When interstitial Ar in 2H-WS2 (space group P63/mmc) is calculated with DD-RSH-CAM, the d_min(Ar–S), q = 0 is 2.65 Å.